DFT results

| compound | symmetry | functional | result |
|---|---|---|---|
| RbLi2PSe4 | I-42m | r²SCAN+rVV10 | electrons per atom (filled shells, Rb 4p) 6.0; band centre from the valence band top (filled shells, Rb 4p) -9.90 eV; electrons per atom (filled shells, P 3p) 2.9; electrons per atom (filled shells, Se 4p) 4.8; band centre from the valence band top (filled shells, Se 4p) -1.77 eV |
| Al4Pd2RuLa | R-3m | DFT (r2SCAN) | electrons per atom (filled shells, La 5d) 2.2; band centre from the Fermi level (filled shells, La 5d) -1.61 eV; electrons per atom (filled shells, La 4f) 0.1; band centre from the Fermi level (filled shells, La 4f) -1.25 eV; electrons per atom (filled shells, Ru 4d) 7.7; band centre from the Fermi level (filled shells, Ru 4d) -2.69 eV |
| C38H32O4Si4 | P-1 | r²SCAN+rVV10 | electrons per atom (filled shells, O 2p) 5.2; band centre from the valence band top (filled shells, O 2p) -4.64 eV |
| C15H15FN2OS | Cc | r²SCAN+rVV10 | electrons per atom (filled shells, C 2p) 2.7; band centre from the valence band top (filled shells, C 2p) -5.78 eV; electrons per atom (filled shells, H 1s) 0.6; band centre from the valence band top (filled shells, H 1s) -6.60 eV; electrons per atom (filled shells, O 2p) 4.7; band centre from the valence band top (filled shells, O 2p) -4.22 eV |
| Zr2Fe3Ga4 | Fmmm | DFT (r2SCAN) | electrons per atom (filled shells, Ga 4p) 2.3; band centre from the Fermi level (filled shells, Ga 4p) -3.46 eV |
| NiCuNaF6 | P-31c | r²SCAN+U | electrons per atom (filled shells, Cu 3d) 8.7; band centre from the valence band top (filled shells, Cu 3d) -5.31 eV; electrons per atom (filled shells, Ni 3d) 8.1; band centre from the valence band top (filled shells, Ni 3d) -1.35 eV; electrons per atom (filled shells, F 2p) 5.7; band centre from the valence band top (filled shells, F 2p) -2.64 eV |
| GaY4GeTe2 | P2/m | r²SCAN+rVV10 | electrons per atom (filled shells, Ge 4s) 1.4; band centre from the Fermi level (filled shells, Ge 4s) -7.89 eV; electrons per atom (filled shells, Ge 4p) 3.2; band centre from the Fermi level (filled shells, Ge 4p) -1.45 eV; electrons per atom (filled shells, Te 5s) 1.6; band centre from the Fermi level (filled shells, Te 5s) -11.87 eV |
| Cu6ScY5 | Immm | DFT (r2SCAN) | electrons per atom (filled shells, Y 4d) 2.3; band centre from the Fermi level (filled shells, Y 4d) -1.98 eV; electrons per atom (filled shells, Sc 3d) 1.8; band centre from the Fermi level (filled shells, Sc 3d) -1.79 eV; electrons per atom (filled shells, Cu 3d) 9.7; band centre from the Fermi level (filled shells, Cu 3d) -3.19 eV |